Computed values

r2SCAN+rVV10 run on free-standing (100) slab of antipolar orthorhombic (Pbca) HfO2 with 6 cation layers, bare slab, Miller indices for a 10.0 × 5.2 × 5.0 Å cell (remark: not checked against measurements; it may have no barrier to the lower form; only metastable) finished: specific surface energy (mean of both faces) = 2.37 J/m², E − E(bulk monoclinic P21/c) = 672.4 meV per cation, energy relative to the most stable structure found for this film = 101 meV per cation, absolute vacuum-level difference between the two surfaces = 0.00 eV
LC-ωPBE-D3(BJ)/SMD//B3LYP-D4 run on the aqueous cleavage of the Si-N bond of Si(NH2)F2-NHSiH3 (a cluster model of silicon nitride) by F⁻ with NH4⁺, 3 further explicit waters, etchant at 1 mol/L, its parts already together, associative path (remark: this method missed its lab check; probably overstates the barrier, as another protonated group would leave first; ωB97M-V's Si-N barriers are far below those from measured etch rates) finished: overall free-energy barrier ΔG‡ (25 °C, largest climb from the reactants or any earlier minimum) = 33.3 kJ/mol, common logarithm of the transition-state theory (TST) rate per bond per second with 1 molar pre-associated etchant at 25 °C = 7.0
PBEsol (partly with r2SCAN force constants) + T-matrix and Boltzmann transport run on indium gallium zinc oxide [R3m], Fe substituting for In, chemically ordered model, uncharged defects at 1E20/cm³, 5 unpaired e⁻ per defect (remark: the same calculation in r2SCAN missed its lab check; leaves out scattering by the defect's spin or reorientation; the real, disordered material conducts heat much less well) finished: average inverse relaxation time for phonon-defect scattering at 3 THz = 21 ns⁻¹
DD-r2SCAN run on wurtzite gallium nitride, pair made of Ca substituting for Ga and Be substituting for Ga, total spin moment of 0 μB in the 0 charge state and 1 μB in the -1 charge state (remark: one vibration describes it poorly; from an extrapolated curve; such values missed their lab check) finished: electron–phonon coupling strength (Huang–Rhys factor) in charge state 0, from the geometry of charge state -1 = 26, electron–phonon coupling strength (Huang–Rhys factor) in charge state -1, from the geometry of charge state 0 = 64
r2SCAN+rVV10 run on HfSSe/HfSe2 heterobilayer (HfSSe on top, ordered S-Hf-Se from the bottom) at the midpoint between the AbC AbC and AbC BcA stackings, stacking listed bottom to top, anions in uppercase, layers strained to a common in-plane lattice constant (remark: not checked against measurements) finished: total energy relative to the AbC AbC-stacked bilayer = 24.14 meV per unit cell, interlayer distance between facing atomic planes = 3.230 Å, electrostatic potential step Δφ across the slab (vacuum above minus below) = -65.6 mV
r²SCAN run on a-In–Ga–Zn–O with cation ratio In:Ga:Zn = 1:3:6, O atom (bonded to 1 Ga and 3 Zn; 3.45 Å from the defect) at interstitial H (charge -1; as H on metal; nearest metals Zn at 1.7 Å, Ga at 1.7 Å, Zn at 2.5 Å, Zn at 2.9 Å and Zn at 3.1 Å) (remark: not checked against measurements; a learned potential made the glass; usually not the lowest form at this charge; without the cell's charged background, about 0.2 eV higher per unit of positive charge; with the core hole its sign may differ) finished: O 1s binding energy shift in the initial-state approximation, relative to the O mean in the pristine film = 0.04 eV, defect-induced initial-state shift in the O 1s binding energy of the same atom = -0.07 eV
ωB97X-D3(BJ) run on exchange reaction TaI5(g) + GeH4(g) → TaHI4(g) + GeH3I(g) finished: Ta-H bond length in the first product (bond formed by the reaction) = 1.72 Å, Mayer bond order between the newly bonded Ta and H atoms in the first product = 0.93, Hirshfeld charge q(Ta) in the first product = 0.34 e, interatomic distance R(Ge-I) of the newly created bond in the second product = 2.49 Å, Mayer's bond order for the new germanium-iodine bond in the second-listed product = 1.04, q(Ge) (Hirshfeld, second product) = 0.27 e
rev-vdW-DF2 run on Ti(0001) with one top-layer Ti atom replaced by Ge (remark: magnetic, but relaxed without spin) finished: vertical position of Ge above the clean surface's outermost atoms = 0.23 Å, Ge displacement from the ideal lattice site = 0.23 Å, closest germanium–titanium contact distance = 2.84 Å, partial charge on Ge from Bader analysis = -1.41 e, largest atomic displacement in the host lattice = 0.11 Å
r2SCAN+rVV10 run on chlorinated rutile TiO2(110), with 2.6 terminal Cl and 2.6 bridging Cl per nm², etch step *TiCl2 + HCl(g) → *TiCl2-Cl + H (on 1 O), where Cl is shared with Ti (HCl splitting its H-Cl bond), at a site where one Ti atom starts bonded to O at 1.83, O at 1.84, O at 1.96, O at 2.01, Cl at 2.47, Cl at 2.50 Å, 1.15 nm² cell (remark: includes the strain of a crowded layer; sensitive to the slab's thickness; the saddle covers only a later part of the step) finished: Ti-Cl separation at the saddle point (bond formed in the reaction) = 2.85 Å, r(Cl-H) at the TS, bond broken = 1.39 Å, lower bound on the imaginary frequency of the transition state = 305 cm-1
HSE06 on r2SCAN geometries run on a-In-Ga-O (cation ratio In:Ga = 2:1), Ga atom (bonded to 4 O; 3.32 Å from the defect) at an O vacancy holding one H (charge +1; as H on metal; the missing O was bonded to 4 In; nearest metals In at 2.1 Å, In at 2.1 Å, In at 2.4 Å, In at 2.5 Å and Ga at 3.4 Å) (remark: such values missed their lab check; a learned potential made the glass) finished: C_Q(⁷¹Ga) = 24.7 MHz
optB86b-vdW on r2SCAN geometries run on rhodium aluminide [Pm-3m], vacancy-mediated Mg diffusion, substitutional on the Rh site, paired with V_Rh (remark: not checked against measurements) finished: solute–vacancy binding energy (positive = attractive) = 0.20 eV
r²SCAN run on •Ge≡Ge3 defect near the HfO2/Ge(001) interface, 0.6 Å into the Ge from interface 1, the upper (001) face of Ge against HfO2, total charge 0, reaction: Ge-H → H in one of that atom's back bonds (remark: one path at one site in one model; the bonds that change differ from those named; the reactants have a lower arrangement; not checked against measurements) finished: Ea (forward) = 0.34 eV, reaction energy, ΔE = 0.22 eV
harmonic transition-state theory on optB88-vdW//rev-vdW-DF2 run on reaction Ni(tmeda)Cl2* + H* → Ni(tmeda)Cl* + HCl* on Ni/Si-terminated NiSi(111) precovered with 2.6 H per nm², 1.54 nm² cell, tmeda: tetramethylethylenediamine (remark: the same calculation in rev-vdW-DF2 missed its lab check on clean surfaces' barriers; an adsorbed state may be short-lived; the layer rearranges into a higher form than its reference, and a lower one may exist; may be too fast, as any rise to the separated fragments isn't counted) finished: log10 of the site-normalized forward rate constant in s⁻¹ at unit coverages, 200 °C = 0.4, log10 of the site-normalized forward rate constant in s⁻¹ at unit coverages, 300 °C = 2.6, log10 of the site-normalized forward rate constant in s⁻¹ at unit coverages, 400 °C = 4.2
r²SCAN run on Co at the Σ17 (410) symmetric tilt grain boundary about [001] in fcc Cu, occupying Cu lattice sites, 1.26 solutes per nm² finished: nearest-neighbour Co–Cu spacing (minimum) = 2.59 Å, cobalt solute charge by Bader partitioning = 0.32 e, Δδn (normal expansion, relative to clean GB) = 0.00 Å, μ(Co solute) = 1.99 Bohr magnetons
HSE06 run on monoclinic zirconia, pair made of Si substituting for Zr and Nb substituting for Zr, charge -1, spin 1, about C1 symmetry, nucleus: Zr with 7 O at 2.07 to 2.26 Å, 3.45 Å from the atom with the most spin (remark: hardly checked against measurements for such a metal; the isotropic part lacks core polarization) finished: anisotropic component (A∥ − A_iso)/2 of the ⁹¹Zr hyperfine tensor = -0.24 MHz
r²SCAN run on wurtzite-type GaN with calcium substituted on 16.7% and silicon on 16.7% of the cation sites, (0001) film, in-plane biaxial strain -2%, a single quasi-random Ga32Ca8Si8N48 configuration, best (lowest) unconstrained path found for reversing P in 48 f.u. (remark: not checked against measurements) finished: ferroelectric switching barrier = 80.4 meV per formula unit
r²SCAN run on a-In–Ga–Zn–O with cation ratio In:Ga:Zn = 1:2:1, Ga atom (bonded to 5 O; 3.84 Å from the defect) at an O vacancy (charge +2; the missing O was bonded to 1 In and 2 Ga; nearest metals Ga at 2.1 Å, Ga at 2.3 Å, In at 3.2 Å, In at 3.4 Å and Ga at 3.5 Å) (remark: not checked against measurements; a learned potential made the glass; the structure isn't a minimum in HSE06; includes a lasting rearrangement of the glass; without the cell's charged background, about 0.2 eV higher per unit of positive charge; with the core hole its sign may differ) finished: Ga 1s binding energy shift in the initial-state approximation, relative to the Ga mean in the pristine film = -0.27 eV, defect-induced initial-state shift in the Ga 1s binding energy of the same atom = 0.21 eV
r²SCAN run on a-Ga-Zn-O (cation ratio Ga:Zn = 1:2), Zn atom (bonded to 4 O; 3.97 Å from the defect) at an O vacancy holding one H (charge -1; as H on metal; the missing O was bonded to 1 Ga and 2 Zn; nearest metals Zn at 1.3 Å, Zn at 2.0 Å, Ga at 2.7 Å, Ga at 3.2 Å and Ga at 3.4 Å) (remark: not checked against measurements; a learned potential made the glass; metals trap two of the electrons, and in HSE06 such forms are almost never as stable as charge +1; without the cell's charged background, about 0.2 eV higher per unit of positive charge; with the core hole its sign may differ) finished: Zn 1s binding energy shift in the initial-state approximation, relative to the Zn mean in the pristine film = 0.17 eV, defect-induced initial-state shift in the Zn 1s binding energy of the same atom = 0.02 eV
CCSD(T)//ωB97X-D3(BJ) run on gaseous Ru(allyl)Cl(CO), name: (allyl)(carbonyl)chlororuthenium (remark: not checked against measurements) finished: vertical ionization potential = 8.68 eV, adiabatic ionization potential = 8.41 eV, vertical first electron affinity = 0.68 eV, adiabatic electron affinity (EA_a) = 1.60 eV, VDE (anion) = 2.99 eV
BEEF-vdW on rescaled rev-vdW-DF2 geometries run on Ga in place of one Si atom 2.3 Å below the Mo/Si-terminated tetragonal MoSi2(110) surface (remark: the same calculation in rev-vdW-DF2 missed its lab check on pure metals) finished: formation energy of substitutional Ga at the Si site relative to GaH3(g) − 3/2 H2(g) and Si(s) = -0.56 eV, segregation energy E_seg with respect to the same type of site at a depth of 4.5 Å (negative if this site is favoured) = 0.09 eV
rev-vdW-DF2 run on decomposition of surface-bound Rh(CH2CHCH2)(CO)2 to surface-bound Rh(CH2CHCH)(CO)2 and H on Rh(211) with 7.5 coadsorbed NH per nm², 1.07 nm² of surface per periodic cell (remark: this method missed its lab check on clean surfaces' barriers; the layer rearranges into a higher form than its reference, and a lower one may exist) finished: Ea from the adsorbed reactant = 1.09 eV, transition-state energy relative to the gas-phase reactant = -1.11 eV
r2SCAN with semicore states run on a-In–Ga–Zn–O with cation ratio In:Ga:Zn = 1:4:1, O atom (bonded to 2 Ga and 2 Zn at 1.87 to 2.39 Å), defect-free, melt-quenched sample 8 (remark: such values missed their lab check; a learned potential made the glass) finished: ¹⁷O quadrupolar coupling constant C_Q = 4.51 MHz
r2SCAN+rVV10 run on AlN(0001) with 3/4 ML F, relative to top-layer Al, etch step *AlF2 + *N + HF(g) + H2O(g) → *AlF2-F + *N-H + H2O(g) (HF splitting its H-F bond over AlF2 and N, with H2O as the proton's relay), computational cell spanning 1.00 nm² in the surface plane (remark: not checked against measurements; a barrierless path may exist; a higher saddle may lie on the way; a lower path may exist; the polar slab has an unscreened field; the saddle covers only a later part of the step) finished: ΔE‡ relative to the adsorbed reactants = 2.46 eV, relative TS energy (separated reactants = 0) = -1.87 eV
HSE06 run on low quartz (silica), pair made of C substituting for Si and C substituting for O, ground-state configuration in each charge state (remark: the supercell may bias an open shell's anisotropy; not checked against measurements) finished: CTL (+2/+1) referenced to the valence band edge, cell volume changed hydrostatically by -1.5% = 1.844 eV, CTL (+2/+1) referenced to the valence band edge, cell volume changed hydrostatically by +1.5% = 1.819 eV, ε(+2/+1) − E_VBM at -2% biaxial (001) strain = 1.873 eV, ε(+2/+1) − E_VBM at +2% biaxial (001) strain = 1.817 eV, thermodynamic transition level (+2/+1) relative to the valence band maximum, uniaxial stress along [100] giving -1% strain, energetically preferred orientation = 1.845 eV, thermodynamic transition level (+2/+1) relative to the valence band maximum, uniaxial stress along [100] giving +1% strain, energetically preferred orientation = 1.833 eV
r²SCAN run on a-In–Ga–Zn–O with cation ratio In:Ga:Zn = 2:3:1, O atom (bonded to 2 In and 1 Zn; 3.18 Å from the defect) at interstitial H (charge +1; as a hydroxyl; nearest metals Ga at 2.5 Å, In at 2.6 Å, In at 2.6 Å, In at 2.8 Å and Zn at 3.2 Å) (remark: such values missed their lab check; a learned potential made the glass; includes a lasting rearrangement of the glass) finished: ¹⁷O quadrupolar coupling constant C_Q = 6.31 MHz, asymmetry parameter η of the electric field gradient tensor = 0.43
HSE06 ΔSCF on r2SCAN geometries run on a-In–Ga–Zn–O with cation ratio In:Ga:Zn = 2:1:3, Zn atom (with a share of the trapped electrons; neighbours O at 1.90 and 2.01 Å; nearest metal In at 2.55 Å; 1.17 Å from the defect) at an O vacancy (charge 0; the missing O was bonded to 1 In and 2 Zn; nearest metals Zn at 1.2 Å, In at 1.8 Å, Zn at 2.5 Å, Zn at 3.3 Å and Zn at 3.3 Å) (remark: not checked against measurements; a learned potential made the glass) finished: core-electron binding energy shift ΔCEBE of Zn 2p from the Zn mean in the defect-free film = 0.60 eV
r²SCAN run on Mo at the Al site of the Σ3 (112) symmetric tilt grain boundary about [1-10] in L1₂ Al3Sc, solute concentration per unit boundary area: 1.22 nm⁻² finished: nearest-neighbour Mo–Al spacing (minimum) = 2.62 Å, nearest-neighbour Mo–Sc spacing (minimum) = 3.01 Å, molybdenum solute charge by Bader partitioning = -1.63 e, Δδn (normal expansion, relative to clean GB) = 0.03 Å
PBEsol on HSE06 geometries run on α-Al2O3 [R-3c], Ga on Al's site next to interstitial Cu, charge +2, spin 1/2, about C1 symmetry, nucleus: O with 4 Al at 1.89 to 2.10 Å and 1 Cu at 2.00 Å, 2.0 Å from the atom with the most spin finished: isotropic part of the ¹⁷O hyperfine tensor = -14.3 MHz, A_dip(¹⁷O) (A∥ = A_iso + 2A_dip) = -10.2 MHz, nuclear quadrupole coupling constant of ¹⁷O = 1.88 MHz, local spin population from Voronoi analysis = 0.054 electrons
ωB97M-V/SMD//B3LYP-D4 run on the first intermediate in the aqueous cleavage of the Ge-N bond of GeF3-NH2 (a cluster model of the oxidised surface of a nitride of Ge) by acid hydrolysis with H3O⁺, 3 further explicit waters, etchant at 1 mol/L, associative path; at this point: adduct finished: Wiberg index of the scissile Ge–N bond to the leaving group = 0.81, partial charge on the central Ge from IAO population analysis = 1.86 e, q_IAO(leaving N) = -0.93 e, Ge-O Wiberg bond order (new bond) = 0.40
r²SCAN run on zinc-blende gallium arsenide [F-43m], Cd substituting for Ga, ground-state configuration in each charge state finished: diagonal component of the isotropic elastic dipole tensor, P11 = P22 = P33 (charge state -1, EF at VBM, positive for lattice expansion) = 4.3 eV
harmonic transition-state theory on r2SCAN+rVV10//rev-vdW-DF2 run on reaction NbH3Cp2* → NbH2Cp2* + H* on Si-terminated NbSi2(10-12) precovered with 4.9 I per nm², 2.05 nm² of surface per periodic cell (remark: the same calculation in rev-vdW-DF2 missed its lab check on clean surfaces' barriers; the surface itself rearranges; may be too fast, as any rise to the separated fragments isn't counted) finished: log10 kf(200 °C) in s⁻¹ = 4.7, log10 kf(300 °C) in s⁻¹ = 6.2, log10 kf(400 °C) in s⁻¹ = 7.2
LDA run on polar Pca2₁ ZrO2 with cation-site fractions of 6.25% Ge and 6.25% Sn, 0 GPa, one Zr28Ge2Sn2O64 quasirandom supercell, spatially uniform +P to −P switching, tetragonal pathway (remark: not checked against measurements) finished: ferroelectric switching barrier = 18.1 meV per formula unit, energy of the switched state relative to the initial state, with the dopant sites unchanged = 5.7 meV per formula unit, Psp (half the switching charge along c) = 45.1 μC/cm²